Computed values

Q: What does rev-vdW-DF2 give for the band of the Ge-H stretch of GeH3 bonded to Ge (one mode per cell) at the reacting site after the step Ge2H6(g) → GeH3* + GeH3* (at two bonded surface atoms (bare Si and bare Ge)) on Si(110) surface with all other sites capped by H (in-plane cell area of 1.3 nm²) (remark: not checked against measurements; the product may have lower forms)?
A: The IR band intensity per simulation cell (electric field along the surface normal) is 0.3 km/mol.

Q: What does rev-vdW-DF2 give for the band of the Si-O stretch of OH bonded to Hf and Si (one mode per cell) at the reacting site before the step O-HfI3* + H2O → O-HfI2(OH)* + HI (earlier: HfI4 binds at O-H and loses I as HI) on (101) surface of α-cristobalite SiO2 with 4.9 Q³ silanols/nm² (in-plane cell area of 1.6 nm²) (remark: not checked against measurements; less sure, as it couples to atoms that were held)?
A: The IR band intensity per simulation cell (electric field along the surface normal) is 41 km/mol.

Task: estimate the rev-vdW-DF2 result for the band of the Ge-O stretch of OH bonded to Ge (3 modes per cell) at the reacting site after the step O-H* + SiMe3(NMe2) → O-SiMe3* + HNMe2 on 2×1-reconstructed (100) face of germanium with each row consisting of identically oriented OH–Ge–Ge–H dimers (in-plane cell area of 1.3 nm²) (remark: not checked against measurements; the product may have lower forms).
Answer: IR band intensity per simulation cell (electric field along the surface normal) 44 km/mol

Q: What does rev-vdW-DF2 give for the band of the rock of CH3 bonded to N (the 3rd highest in wavenumber of 3 such; 2 modes per cell) at the reacting site after the step SiMe3(NMe2) → SiMe3* + NMe2* on β-Ga2O3(010) with no adsorbed species (in-plane cell area of 1.4 nm²) (remark: not checked against measurements; the product may have lower forms)?
A: The IR band intensity per simulation cell (electric field along the surface normal) is 0.1 km/mol.

Q: What does PBEsol give for the band of the Hf-O stretch of OH bonded to two Hf (mixed with the bend of OH bonded to two Hf; the higher in wavenumber of 2 such; one mode per cell) at the reacting site before the step O-H* + O-HfCl3* → (O)2HfCl2* + HCl (earlier: HfCl4 binds at O-H and loses Cl as HCl) on hydroxylated (-111) surface of monoclinic HfO2 with 2.3 terminal OH/nm² and 2.3 bridging OH/nm² (in-plane cell area of 1.3 nm²) (remark: not checked against measurements; less sure, as it couples to atoms that were held)?
A: The IR band intensity per simulation cell (electric field along the surface normal) is 0.4 km/mol.

Q: What does rev-vdW-DF2 give for the band of the Si-C stretch of CH3 bonded to Si (one mode per cell) at the reacting site before the step Cl* + SiMe3* → SiMe3Cl (earlier: SiMe3Cl dissociates at its bond to Cl) on clean Ru(0001) (in-plane cell area of 1.0 nm²) (remark: not checked against measurements)?
A: The IR band intensity per simulation cell (electric field along the surface normal) is 1.7 km/mol.

Q: What does r²SCAN+rVV10 give for the band of the rock of CH3 bonded to Al (mixed with the Al-C stretch of CH3 bonded to Al; the 3rd highest in wavenumber of 4 such; one mode per cell) at the reacting site before the step AlMe2* → AlMe* + Me* (earlier: AlMe3 monomer dissociates at its bond to Me) on bare a-InGaZnO4 (in-plane cell area of 1.2 nm²) (remark: not checked against measurements; one small patch, and a learned potential made the glass)?
A: The IR band intensity per simulation cell (electric field along the surface normal) is 1.2 km/mol.

Task: estimate the r²SCAN+rVV10 result for the band of the bend of OH bonded to two Al and Hf (the lower in wavenumber of 2 such; one mode per cell) at the reacting site after the step O-H* + O-Hf(OH)3* → (O)2Hf(OH)2* + H2O (earlier: HfCl4 binds at O-H and loses Cl as HCl, then H2O replaces the grafted group's Cl with OH, releasing HCl (three times)) on hydroxylated α-Al2O3(0001), with 15.3 bridging OH per nm² (1.4 nm² cell) (remark: not checked against measurements; the product may have lower forms).
Answer: IR band intensity per simulation cell (electric field along the surface normal) 34 km/mol

Task: estimate the rev-vdW-DF2 result for the band of the umbrella of CH3 bonded to Ir (one mode per cell) at the reacting site after the step GaMe3 → GaMe2* + Me* on clean Ir(111) (in-plane cell area of 1.0 nm²) (remark: not checked against measurements; the product may have lower forms).
Answer: IR band intensity per simulation cell (electric field along the surface normal) 0.0 km/mol

Task: estimate the rev-vdW-DF2 result for the band of the C-C stretch of CH bonded to two C and Mo (mixed with the bend of CH bonded to two C and two Mo; the 3rd highest in wavenumber of 3 such; one mode per cell) at the reacting site after the step C5H5* → C5H4* + H* (earlier: Cp is adsorbed alone) on clean Mo(110) (in-plane cell area of 1.1 nm²) (remark: not checked against measurements; the product may have lower forms).
Answer: IR band intensity per simulation cell (electric field along the surface normal) 3.6 km/mol

Task: estimate the r²SCAN+rVV10 result for the band of the rock of CH3 bonded to N (the higher in wavenumber of 2 such; one mode per cell) at the reacting site after the step SiMe3(NMe2) → SiMe3* + NMe2* on bare InP(110) (1.5 nm² cell) (remark: not checked against measurements; the product may have lower forms).
Answer: IR band intensity per simulation cell (electric field along the surface normal) 0.1 km/mol

Q: What does r²SCAN+rVV10 give for the band of the bend of OH bonded to two Zr (mixed with the antisymmetric Zr-O stretch of OH bonded to two Zr; the 4th highest in wavenumber of 4 such; one mode per cell) at the reacting site after the step O-H* + HfCl4 → O-HfCl3* + HCl on (001) facet of monoclinic ZrO2 hydroxylated to 7.5 bridging OH sites per nm² (in-plane cell area of 1.1 nm²) (remark: not checked against measurements; the product may have lower forms; less sure, as it couples to atoms that were held)?
A: The IR band intensity per simulation cell (electric field along the surface normal) is 3.1 km/mol.

Task: estimate the PBEsol result for the band of the O-H stretch of weakly hydrogen-bonded OH bonded to two La (one mode per cell) at the reacting site before the step O-H* + HfCl4 → O-HfCl3* + HCl on hydroxyl-terminated hexagonal La2O3(0001) with a surface OH density of 10.0 nm⁻² (in-plane cell area of 1.2 nm²) (remark: not checked against measurements; one of several forms of this termination).
Answer: IR band intensity per simulation cell (electric field along the surface normal) 0.1 km/mol

Q: What does PBEsol give for the band of the twist of NH2 bonded to Hf and Si (the lower in wavenumber of 2 such; one mode per cell) at the reacting site after the step N-HfCl(NH2)2* + NH3 → N-Hf(NH2)3* + HCl (earlier: HfCl4 binds at N-H and loses Cl as HCl, then NH3 replaces the grafted group's Cl with NH2, releasing HCl (twice)) on NH2/NH-terminated β-Si3N4(0001) (6.0 NH2 nm⁻², 6.0 NH nm⁻²) (in-plane cell area of 1.5 nm²) (remark: not checked against measurements; the product may have lower forms)?
A: The IR band intensity per simulation cell (electric field along the surface normal) is 11 km/mol.

Q: What does r²SCAN+rVV10 give for the band of the bend of OH bonded to Al (mixed with the Al-O stretch of OH bonded to Al; the higher in wavenumber of 2 such; one mode per cell) at the reacting site after the step O-H* + MoO2Cl2 → O-MoO2Cl* + HCl on AlN(10-10) passivated with one OH group on every outermost Al and one H atom on every outermost N (in-plane cell area of 0.9 nm²) (remark: not checked against measurements; the product may have lower forms)?
A: The IR band intensity per simulation cell (electric field along the surface normal) is 0.1 km/mol.

Q: What does PBEsol give for the band of the rock of CH3 bonded to Si (the 3rd highest in wavenumber of 3 such; one mode per cell) at the reacting site after the step SiMe3(NMe2) → SiMe3* + NMe2* on GaN(10-10) (bare) (in-plane cell area of 1.0 nm²) (remark: not checked against measurements; the product may have lower forms)?
A: The IR band intensity per simulation cell (electric field along the surface normal) is 0.0 km/mol.

Q: What does PBEsol give for the band of the Si-O stretch of OH bonded to Si (mixed with the bend of OH bonded to Si; motion of the slab's own bonds; the lower in wavenumber of 2 such; 3 modes per cell) at the reacting site before the step O-H* + SiMe3(NMe2) → O-SiMe3* + HNMe2 on Si0.5Ge0.5(100) dimer row with OH on Si and H on Ge in every dimer, alternating side to side (in-plane cell area of 1.2 nm²) (remark: not checked against measurements; one random arrangement of the alloy)?
A: The IR band intensity per simulation cell (electric field along the surface normal) is 220 km/mol.

Task: estimate the r²SCAN+rVV10 result for the band of the rock of SH2 bonded to Zn (mixed with the wag of SH2 bonded to Zn; the higher in wavenumber of 2 such; one mode per cell) at the reacting site after the step S-H* + MoO2Cl2 → S-MoO2Cl* + HCl on one-third dissociated H2S monolayer on zinc-blende ZnS(110) (one molecule per surface Zn, fragments SH and H) (in-plane cell area of 1.2 nm²) (remark: not checked against measurements; the product may have lower forms).
Answer: IR band intensity per simulation cell (electric field along the surface normal) 0.1 km/mol